FeF2 in C2/m, (100) surface, 7.7 Å film / HSE06 (remark: not the ground state; doubtful: it includes the strain energy of another functional's geometry) / surface energy: 0.4 J/m2
MgYGe in No. 139, (001) surface plane, 15.1 Å film / WC (remark: doubtful: it includes the strain energy of another functional's geometry) / surface energy: 1.0 J/m2
MoIr$_2$ in No. 141, (001) surface plane, 5.8 Å film / r2SCAN / surface energy: 3.6 J/m2
Ti3MoC3 in Cmcm, (001) surface, 4.3 Å film / HSE06 (remark: doubtful: it includes the strain energy of another functional's geometry) / surface energy: 1.9 J/m2
NaAuC$_2$ in No. 123, (110) surface plane, 10.5 Å film / LDA / surface energy: 0.3 J/m2
Zr2NbRh in P4/mmm, (110) surface, 9.3 Å film / PET-OMAD-S (machine-learned potential) / surface energy: 1.7 J/m2
MgScAu$_2$ in No. 225, (110) surface plane, 14.0 Å film / r2SCAN-L (remark: doubtful: it includes the strain energy of another functional's geometry) / surface energy: 1.0 J/m2
SrMgPdGe2 in I-4m2, (100) surface, 8.6 Å film / HSE12s (remark: doubtful: it includes the strain energy of another functional's geometry) / surface energy: 1.0 J/m2
CaIrSn in No. 129, (100) surface plane, 8.8 Å film / LDA (remark: doubtful: it includes the strain energy of another functional's geometry) / surface energy: 1.2 J/m2
Au$_2$Zn$_3$ in No. 164, (10-10) surface plane, 11.1 Å film / PBEsol / surface energy: 1.3 J/m2
SrIn5 in Cmmm, (100) surface, 4.7 Å film / HISS (remark: doubtful: it includes the strain energy of another functional's geometry) / surface energy: 0.5 J/m2
Mn2RuSn in F-43m, (110) surface, 4.3 Å film / PET-OMat-S (machine-learned potential) / surface energy: 1.4 J/m2